Calculated properties

- a-InGaO (In:Ga = 1:2), O atom (bonded to 1 In and 2 Ga; 2.69 Å from the defect) (the higher in coupling of 2 such) at an O vacancy holding one H (charge +1; as H on metal; the missing O was bonded to 3 Ga; nearest metals Ga at 1.9 Å, Ga at 2.3 Å, Ga at 2.7 Å, Ga at 2.9 Å and Ga at 2.9 Å): LAK on r2SCAN geometries (remark: such values missed their lab check; a learned potential made the glass) ¹⁷O quadrupolar coupling constant C_Q 4.04 MHz
- a-InGaZnO4 model prepared by cooling at 3 K/ps, O atom (neighbours Ga at 1.83 Å (which has 4 O), Zn at 1.98 Å (5 O), Zn at 2.02 Å (4 O), In at 2.24 Å (6 O); 2.24 Å from the defect) at an O vacancy (charge +2; the missing O was bonded to 2 Ga and 2 Zn; nearest metals Ga at 2.1 Å, Zn at 2.2 Å, Zn at 2.3 Å, Ga at 2.4 Å and In at 3.4 Å): HSE06 on r2SCAN geometries (remark: such values missed their lab check; a learned potential made the glass) ¹⁷O quadrupolar coupling constant C_Q -3.00 MHz, asymmetry ηQ of the quadrupole coupling tensor 0.80
- a-In–Ga–Zn–O with cation ratio In:Ga:Zn = 3:1:1, O atom (bonded to 1 In and 2 Ga; 3.64 Å from the defect) at interstitial H (charge -1; as H on metal; nearest metals Ga at 1.8 Å, In at 1.9 Å, Zn at 3.0 Å, In at 3.4 Å and In at 3.4 Å): LAK on r2SCAN geometries (remark: such values missed their lab check; a learned potential made the glass; usually not the lowest form at this charge) ¹⁷O quadrupolar coupling constant C_Q 4.44 MHz
- amorphous In-Ga oxide (In:Ga = 1:5), O atom (bonded to 1 In and 2 Ga; 3.05 Å from the defect) at an O vacancy holding one H (charge +1; as H on metal; the missing O was bonded to 3 Ga; nearest metals Ga at 1.7 Å, Ga at 2.1 Å, Ga at 2.2 Å, Ga at 3.4 Å and Ga at 3.6 Å): LAK on r2SCAN geometries (remark: such values missed their lab check; a learned potential made the glass; the structure isn't a minimum in HSE06) ¹⁷O quadrupolar coupling constant C_Q 5.89 MHz
- a-GaZnO (Ga:Zn = 5:1), O atom (bonded to 3 Ga; 3.91 Å from the defect) at interstitial H (charge +1; as a hydroxyl; nearest metals Ga at 2.4 Å, Ga at 2.5 Å, Ga at 2.5 Å, Zn at 3.0 Å and Ga at 3.1 Å): LAK on r2SCAN geometries (remark: such values missed their lab check; a learned potential made the glass) ¹⁷O quadrupolar coupling constant C_Q 4.14 MHz
- a-GaZnO (Ga:Zn = 1:5), O atom (bonded to 2 Ga and 1 Zn at 1.82 to 2.05 Å), defect-free, quenched sample 4: LAK on r2SCAN geometries (remark: such values missed their lab check; a learned potential made the glass) ¹⁷O quadrupolar coupling constant C_Q 4.95 MHz
- amorphous In-Ga-Zn oxide (In:Ga:Zn = 2:3:1), O atom (bonded to 1 In and 2 Ga at 1.86 to 2.10 Å), defect-free, quenched sample 3: LAK on r2SCAN geometries (remark: such values missed their lab check; a learned potential made the glass) ¹⁷O quadrupolar coupling constant C_Q 3.77 MHz
- a-GaZnO (Ga:Zn = 1:1), O atom (of a hydroxyl; neighbours Ga at 1.95 Å (which has 3 O), Zn at 2.05 Å (4 O); H at 0.970 Å; 0.97 Å from the defect) at interstitial H (charge -1; as a hydroxyl; nearest metals Ga at 2.5 Å, Zn at 2.6 Å, Zn at 2.7 Å, Ga at 2.7 Å and Ga at 3.6 Å): LAK on r2SCAN geometries (remark: such values missed their lab check; a learned potential made the glass; metals trap two of the electrons; includes a lasting rearrangement of the glass) ¹⁷O quadrupolar coupling constant C_Q -7.34 MHz, asymmetry ηQ of the quadrupole coupling tensor 0.69
- a-InGaO (In:Ga = 1:1), O atom (bonded to 3 In at 2.06 to 2.14 Å), defect-free, quenched sample 8: r2SCAN with semicore states (remark: such values missed their lab check; a learned potential made the glass) ¹⁷O quadrupolar coupling constant C_Q 6.02 MHz
- a-InGaO (In:Ga = 3:1), O atom (bonded to 1 In and 2 Ga at 1.90 to 2.08 Å), defect-free, quenched sample 7: LAK on r2SCAN geometries (remark: such values missed their lab check; a learned potential made the glass) ¹⁷O quadrupolar coupling constant C_Q 4.78 MHz
- a-In–Ga–Zn–O with cation ratio In:Ga:Zn = 1:3:6, O atom (bonded to 4 Zn at 1.89 to 2.05 Å), defect-free, quenched sample 7: LAK on r2SCAN geometries (remark: such values missed their lab check; a learned potential made the glass) ¹⁷O quadrupolar coupling constant C_Q -1.91 MHz
- a-InZnO (In:Zn = 2:1), O atom (bonded to 4 In; 2.99 Å from the defect) at an O vacancy holding one H (charge +1; as H on metal; the missing O was bonded to 4 In and 1 Zn; nearest metals Zn at 2.1 Å, In at 2.3 Å, In at 2.3 Å, In at 2.5 Å and In at 2.7 Å): HSE06 on r2SCAN geometries (remark: such values missed their lab check; a learned potential made the glass) ¹⁷O quadrupolar coupling constant C_Q 2.62 MHz
- a-Ga2O3, O atom (bonded to 3 Ga; 2.61 Å from the defect) at an O vacancy holding two H (charge +2; as one H on metal and a hydroxyl; the missing O was bonded to 3 Ga; nearest metals Ga at 1.7 Å, Ga at 2.1 Å, Ga at 2.9 Å, Ga at 3.3 Å and Ga at 3.4 Å): LAK on r2SCAN geometries (remark: such values missed their lab check; a learned potential made the glass) ¹⁷O quadrupolar coupling constant C_Q 5.41 MHz
- a-In–Ga–Zn–O with cation ratio In:Ga:Zn = 4:1:1, O atom (bonded to 3 In; 2.42 Å from the defect) at an O vacancy (charge 0; the missing O was bonded to 4 In; nearest metals In at 1.8 Å, In at 2.0 Å, In at 2.4 Å, In at 2.7 Å and In at 3.6 Å): r2SCAN (remark: such values missed their lab check; a learned potential made the glass; it may ionize in a larger cell) ¹⁷O quadrupolar coupling constant C_Q 5.61 MHz, asymmetry ηQ of the quadrupole coupling tensor 0.28
- amorphous In-Ga-Zn oxide (In:Ga:Zn = 10:1:1), O atom (neighbours Zn at 1.86 Å (which has 4 O), In at 2.08 Å (6 O), In at 2.14 Å (4 O); 2.7 Å from the defect) at an O vacancy (charge 0; the missing O was bonded to 2 In, 1 Ga and 1 Zn; nearest metals In at 1.4 Å, Ga at 1.7 Å, In at 2.5 Å, Zn at 2.6 Å and In at 3.5 Å): LAK on r2SCAN geometries (remark: such values missed their lab check; a learned potential made the glass) ¹⁷O quadrupolar coupling constant C_Q 3.35 MHz, asymmetry ηQ of the quadrupole coupling tensor 0.73
- a-InZnO (In:Zn = 1:3), O atom (bonded to 4 Zn; 3.05 Å from the defect) at an O vacancy (charge 0; the missing O was bonded to 1 In and 3 Zn; nearest metals Zn at 1.6 Å, Zn at 1.8 Å, Zn at 1.8 Å, In at 2.6 Å and Zn at 3.1 Å): HSE06 on r2SCAN geometries (remark: such values missed their lab check; a learned potential made the glass) ¹⁷O quadrupolar coupling constant C_Q -2.35 MHz
- amorphous In-Ga oxide (In:Ga = 2:1), O atom (bonded to 2 In and 1 Ga; 2.94 Å from the defect) at an O vacancy (charge +2; the missing O was bonded to 2 In and 1 Ga; nearest metals Ga at 2.0 Å, In at 2.0 Å, In at 2.5 Å, In at 3.4 Å and In at 3.4 Å): LAK on r2SCAN geometries (remark: such values missed their lab check; a learned potential made the glass) ¹⁷O quadrupolar coupling constant C_Q 4.55 MHz
- amorphous Ga-Zn oxide (Ga:Zn = 2:1), O atom (bonded to 2 Ga and 1 Zn; 2.56 Å from the defect) at interstitial H (charge +1; as a hydroxyl; nearest metals Ga at 2.5 Å, Ga at 2.6 Å, Ga at 2.7 Å, Zn at 2.9 Å and Ga at 2.9 Å): LAK on r2SCAN geometries (remark: such values missed their lab check; a learned potential made the glass; includes a lasting rearrangement of the glass) ¹⁷O quadrupolar coupling constant C_Q 4.71 MHz
- a-In–Ga–Zn–O with cation ratio In:Ga:Zn = 3:2:1, O atom (bonded to 3 In and 1 Zn at 2.06 to 2.27 Å), defect-free, quenched sample 5: r2SCAN with semicore states (remark: such values missed their lab check; a learned potential made the glass) ¹⁷O quadrupolar coupling constant C_Q 3.08 MHz
- a-In–Ga–Zn–O with cation ratio In:Ga:Zn = 1:1:2, O atom (bonded to 1 In, 1 Ga and 1 Zn; 3.13 Å from the defect) at interstitial H (charge -1; as H on metal; nearest metals Zn at 1.6 Å, In at 1.9 Å, Ga at 2.5 Å, Ga at 3.0 Å and Ga at 3.4 Å): HSE06 on r2SCAN geometries (remark: such values missed their lab check; a learned potential made the glass; usually not the lowest form at this charge; includes a lasting rearrangement of the glass) ¹⁷O quadrupolar coupling constant C_Q 5.30 MHz
- a-In–Ga–Zn–O with cation ratio In:Ga:Zn = 1:4:1, O atom (bonded to 2 Ga and 1 Zn; 2.56 Å from the defect) at interstitial H (charge +1; as a hydroxyl; nearest metals Ga at 2.2 Å, Zn at 2.4 Å, Ga at 2.7 Å, In at 2.8 Å and In at 2.9 Å): HSE06 on r2SCAN geometries (remark: such values missed their lab check; a learned potential made the glass) ¹⁷O quadrupolar coupling constant C_Q 3.89 MHz
- a-InZnO (In:Zn = 1:2), O atom (bonded to 4 Zn; 2.62 Å from the defect) at interstitial H (charge -1; as a hydroxyl; nearest metals Zn at 2.4 Å, Zn at 2.5 Å, Zn at 2.5 Å, Zn at 2.5 Å and In at 3.1 Å): r2SCAN (remark: such values missed their lab check; a learned potential made the glass; it may ionize in a larger cell; metals trap two of the electrons, and in HSE06 such forms are almost never as stable as charge +1; includes a lasting rearrangement of the glass) ¹⁷O quadrupolar coupling constant C_Q -3.14 MHz, asymmetry ηQ of the quadrupole coupling tensor 0.61
- a-InZnO (In:Zn = 1:5), O atom (bonded to 1 In and 3 Zn at 1.96 to 2.22 Å), defect-free, quenched sample 6: r2SCAN with semicore states (remark: such values missed their lab check; a learned potential made the glass) ¹⁷O quadrupolar coupling constant C_Q 2.75 MHz
- amorphous In-Ga-Zn oxide (In:Ga:Zn = 1:2:1), O atom (bonded to 1 In, 1 Ga and 1 Zn; 3.90 Å from the defect) at interstitial H (charge +1; as a hydroxyl; nearest metals Ga at 2.4 Å, Ga at 2.5 Å, In at 2.6 Å, Ga at 2.7 Å and In at 3.0 Å): HSE06 on r2SCAN geometries (remark: such values missed their lab check; a learned potential made the glass) ¹⁷O quadrupolar coupling constant C_Q 5.07 MHz